Simulation summary

Task: estimate the r²SCAN result for a S(Te) center (3-fold site) in RuFeTe4 (space group P2/m) (sublattice concentration 1/16).
Answer: cell length a 5.260 angstrom, cell parameter along the b axis 3.936 angstrom, length of lattice vector c 6.309 angstrom, average nearest-neighbor distance at the 3-coordinate dopant site 2.489 angstrom and per-atom volume change ΔV/V$_0$ -1.927 %

Q: What does GGA-PBEsol give for Ga on the Si site (site 1 of 3) in Ti$_3$Mo$_2$Si$_3$C$_8$ (space group P3m1) (11.1% Ga)?
A: The DOS within ~0.4 eV of E$_F$ is 0.345 states/eV per atom.

Q: What does GGA-PBEsol give for SrMg$_2$Ag (space group Cmcm)?
A: The formation enthalpy is -0.2 eV per atom.

Q: What does PBEsol+DMFT give for the Fe$_2$Co$_2$Ge (0001) surface (space group R-3m) (12.4 Å film)?
A: The largest long-lived d-shell local moment in the paramagnetic state is 2.668 Bohr magnetons and the max. d-shell μ$_{inst}$ is 2.809 Bohr magnetons.

Task: estimate the GAM result for a neutral missing As atom (3-fold site) in Ba$_2$Pd$_3$As$_3$ (space group Immm) (32-atom cell, from the pure elements) (remark: doubtful: it includes the strain energy of another functional's geometry).
Answer: formation enthalpy 1.2 eV

Q: What does rMS-RPBEl give for In$_4$Bi (space group C2/m)?
A: The computed E$_{gap}$ is 0.0 eV.

Task: estimate the GGA-PBEsol result for a neutral C-on-Al antisite in TiMoAlC (space group P63mc) (32-atom cell).
Answer: DOS within ~0.4 eV of E$_F$ 0.459 states/eV per atom

Q: What does GGA-PBEsol give for the Al$_2$GeS (110) surface (space group I-42d) (9.9 Å film)?
A: The E$_{vac}$ − E$_{VBM}$ is 5.0 eV.

Task: estimate the HSE result for the Zr$_2$PdAl$_2$ (100) surface (space group P4/mbm) (12.9 Å film).
Answer: computed E$_{gap}$ 0.0 eV

Q: What does r2SCAN+rVV10+SOC give for the (001) surface of SrPb2F6 (space group Immm) (6.2 Å film)?
A: The E$_{vac}$ − E$_{CBM}$ is 2.3 eV.

Q: What does AM05 give for a neutral missing Zn atom (site 1 of 3) in ordered Hg$_{0.5}$Zn$_{0.5}$S$_{0.5}$Te$_{0.5}$ (space group P3m1) (36-atom cell, from the pure elements) (remark: doubtful: it includes the strain energy of another functional's geometry)?
A: The formation enthalpy is 2.4 eV.

Task: estimate the r²SCAN result for the rhombohedral holmium oxyfluoride (0001) surface (6.3 Å film).
Answer: surface energy per unit area 1.2 J m-2

Q: What does r²SCAN give for Sb substituting for Si (site 5 of 5) in Ru8GeSi7 (space group P4/mmm) (7.14% Sb)?
A: The DOS within ~0.4 eV of E$_F$ is 0.196 states/eV per atom.

Q: What does HSE03+SOC give for the (11-20) surface of HfTi2C2N (space group P3m1) (9.3 Å film)?
A: The computed E$_{gap}$ is 0.0 eV.

Q: What does r2SCAN+D3(BJ) give for the Mo$_2$Zn (10-10) surface (space group P-3m1) (11.5 Å film)?
A: The work function Φ is 3.9 eV.

Q: What does GGA-PBEsol give for the ordered AlP$_{0.5}$As$_{0.25}$Sb$_{0.25}$ (11-20) surface (space group P3m1) (10.0 Å film)?
A: The E$_{vac}$ − E$_{CBM}$ is 4.0 eV.

Q: What does DD-RSH-CAM give for ordered Cd$_{0.25}$Hg$_{0.25}$Zn$_{0.5}$S (space group Pm)?
A: The computed largest energy gap near the Fermi level is 2.307 eV and the computed E$_{gap}$ (HOMO-LUMO) is 2.307 eV.

Task: estimate the r²SCAN result for the Ta$_3$Ru$_4$Al (110) surface (space group P4/mmm) (10.8 Å film).
Answer: DOS within ~0.2 eV of E$_F$ 0.595 states/eV per atom

Task: estimate the HSEsol result for a neutral S-on-Se antisite defect (next to 4 Zn) in HgZn$_5$S$_4$Se$_2$ (space group P1) (24-atom cell).
Answer: computed largest energy gap near the Fermi level 1.788 eV and computed E$_{gap}$ (HOMO-LUMO) 1.788 eV

Task: estimate the GGA-PBEsol result for InAlGa4PAs5 (space group Cm).
Answer: m$_e$* 0.04 m₀

Task: estimate the HSE result for Si on the Cd site in stannite-type Cu$_2$CdSnTe$_4$ (1 in 4) (remark: doubtful: it includes the strain energy of another functional's geometry).
Answer: substitution energy E$_{sub}$ 2.4 eV

Q: What does TM give for a neutral Ag vacancy in Ca3Pd7Ag2 (space group C2/m) (36-atom cell)?
A: The DOS within ~0.4 eV of E$_F$ is 0.498 states/eV per atom.

Task: estimate the GGA-PBEsol result for a neutral Os interstitial in BaOsCoO6 (space group P312) (27-atom cell).
Answer: net spin magnetisation per cell 1.021 Bohr magnetons and maximum local spin moment 0.248 Bohr magnetons

Task: estimate the HISS result for a neutral Y-on-Fe antisite defect in Y$_3$Fe$_4$Si$_4$ (space group I-43m) (33-atom cell).
Answer: DOS within ~0.4 eV of E$_F$ 0.362 states/eV per atom

Q: What does GGA-PBEsol give for Mg3Ag4Al (space group R-3m)?
A: The DOS within ~0.4 eV of E$_F$ is 0.263 states/eV per atom.

Q: What does HSE give for the (101) surface of Ag2HgI4 (space group I-42m) (11.3 Å film)?
A: The surface energy per unit area is 0.1 J m-2.

Q: What does r²SCAN give for Au2Cu3In (space group P-62m)?
A: The computed E$_{gap}$ is 0.0 eV.

Q: What does r²SCAN give for As on the Sn site (5-fold site) in Ba$_3$Au$_8$Sn$_3$ (space group P-1) (1 in 6)?
A: The DOS within ~0.4 eV of E$_F$ is 0.388 states/eV per atom.

Task: estimate the r²SCAN result for a neutral In-on-Sn antisite defect in Sr$_2$PdIn$_2$Sn$_4$ (space group I4/mmm) (36-atom cell, from the pure elements).
Answer: formation enthalpy -0.2 eV

Task: estimate the r²SCAN result for MgZr$_3$N$_4$ (space group I4/mmm).
Answer: DOS within ~0.4 eV of E$_F$ 0.212 states/eV per atom

Q: What does r2SCAN+rVV10 give for Hf$_2$ZrNi$_2$Pd$_2$As$_4$ (space group Fmm2)?
A: The reciprocal of the direction-averaged inverse hole effective mass is 0.308 m₀ and the enthalpy of mixing ΔH$_{mix}$ from the I-42m end members Hf$_2$ZrNi$_4$As$_4$ and Hf$_2$ZrPd$_4$As$_4$ is 8.947 meV/atom.

Q: What does r²SCAN give for a (010)-oriented film of NaGaO$_2$ (sodium gallate) (about 7 Å thick, with Cu for the outermost Na)?
A: The E$_{vac}$ − E$_{VBM}$ is 5.8 eV.